Simulation summary

formula & symmetry & theory & result \\
\hline
intermetallic Ti5In2 & C2/m & DFT-r2SCAN & nearest neighbours (Ti–Ti) 2.82 Å; nearest neighbours (Ti–In) 2.86 Å \\
Ag5AuSe4 & C2/m & DFT-r2SCAN & nearest neighbours (Au–Se) 2.56 Å; nearest neighbours (Ag–Se) 2.64 Å \\
Ca3TeS2 & Immm & r2SCAN+rVV10 & nearest neighbours (Ca–S) 2.81 Å; nearest neighbours (Ca–Te) 2.98 Å \\
Sr2Ni2Ge (strontium nickel germanide) & C2/c & DFT-r2SCAN & nearest neighbours (Ni–Ge) 2.40 Å; nearest neighbours (Sr–Ni) 3.06 Å \\
intermetallic Nb5WMo4 & P4/mmm & DFT-r2SCAN & nearest neighbours (Nb–Mo) 2.78 Å; nearest neighbours (Nb–W) 2.79 Å \\
Y2MnNi4Ge3 & P-4m2 & DFT-r2SCAN & nearest neighbours (Ni–Ge) 2.32 Å; nearest neighbours (Mn–Ni) 2.39 Å; nearest neighbours (Y–Ge) 3.05 Å \\
V3Si (vanadium silicide) & I-42m & DFT-r2SCAN & nearest neighbours (V–V) 2.20 Å; nearest neighbours (V–Si) 2.43 Å \\
Mn2Co2NiRhGa2 & P-4m2 & DFT-r2SCAN & nearest neighbours (Mn–Co) 2.49 Å; nearest neighbours (Mn–Ni) 2.49 Å; nearest neighbours (Co–Ga) 2.50 Å; nearest neighbours (Rh–Ga) 2.54 Å \\
intermetallic MoRh2 & Cmcm & DFT-r2SCAN & nearest neighbours (Rh–Rh) 2.68 Å; nearest neighbours (Mo–Rh) 2.70 Å \\
YRhSb2 (yttrium rhodium antimonide) & P4/nmm & DFT-r2SCAN & nearest neighbours (Rh–Sb) 2.64 Å; nearest neighbours (Sb–Sb) 3.09 Å; nearest neighbours (Y–Sb) 3.22 Å \\
Ge2WF8 & P-1 & r2SCAN+U+rVV10 & nearest neighbours (Ge–F) 1.87 Å; nearest neighbours (W–F) 1.92 Å \\
Ba2BiNpO6 (barium bismuth neptunium oxide) & C2/m & DFT-r2SCAN & nearest neighbours (Np–O) 2.14 Å; nearest neighbours (Bi–O) 2.34 Å; nearest neighbours (Ba–O) 2.69 Å \\
KZnAsCl6 & P312 & r2SCAN+rVV10 & nearest neighbours (Zn–Cl) 2.46 Å; nearest neighbours (As–Cl) 2.50 Å; nearest neighbours (K–Cl) 3.07 Å \\
K2VCl6 (potassium vanadium chloride) & Immm & r2SCAN+U+rVV10 & nearest neighbours (V–Cl) 2.30 Å; nearest neighbours (K–Cl) 3.36 Å \\
Rb2Sc2NpTe6 (rubidium scandium neptunium telluride) & C2/m & r2SCAN+rVV10 & nearest neighbours (Sc–Te) 2.94 Å; nearest neighbours (Np–Te) 3.04 Å; nearest neighbours (Rb–Te) 3.60 Å \\
Ta4CoAs (tantalum cobalt arsenide) & P4/mcc & DFT-r2SCAN & nearest neighbours (As–As) 2.52 Å; nearest neighbours (Co–Co) 2.52 Å; nearest neighbours (Ta–Co) 2.56 Å \\
Mo4Cr5 & I4/mmm & DFT-r2SCAN & nearest neighbours (Cr–Cr) 2.62 Å; nearest neighbours (Mo–Cr) 2.62 Å \\
intermetallic VPt12Sn3 & P4/mmm & DFT-r2SCAN & nearest neighbours (Pt–Pt) 2.74 Å; nearest neighbours (V–Pt) 2.74 Å; nearest neighbours (Pt–Sn) 2.82 Å \\
CuMnAm2O6 (copper manganese americium oxide) & P21/c & r2SCAN+U & nearest neighbours (Mn–O) 1.91 Å; nearest neighbours (Cu–O) 1.96 Å; nearest neighbours (Am–O) 2.29 Å \\
La2Pt4As3P & P-4m2 & DFT-r2SCAN & nearest neighbours (Pt–As) 2.47 Å; nearest neighbours (Pt–P) 2.47 Å; nearest neighbours (La–As) 3.28 Å \\
Sr3Al3Ge2SbO14 & P321 & DFT-r2SCAN & nearest neighbours (Ge–O) 1.72 Å; nearest neighbours (Al–O) 1.76 Å; nearest neighbours (Sb–O) 1.98 Å; nearest neighbours (Sr–O) 2.53 Å \\
K3Ag2CrF9 (potassium silver chromium fluoride) & P-3m1 & r2SCAN+U & nearest neighbours (Cr–F) 1.91 Å; nearest neighbours (Ag–F) 2.20 Å; nearest neighbours (K–F) 2.84 Å \\
K2CeSnTe4 (potassium cerium tin telluride) & P2/m & r2SCAN+rVV10 & nearest neighbours (Sn–Te) 3.12 Å; nearest neighbours (Ce–Te) 3.16 Å; nearest neighbours (K–Te) 3.49 Å \\
intermetallic TaNbMoMn & F-43m & DFT-r2SCAN & nearest neighbours (Nb–Mn) 2.73 Å; nearest neighbours (Nb–Mo) 2.73 Å; nearest neighbours (Ta–Mo) 2.73 Å \\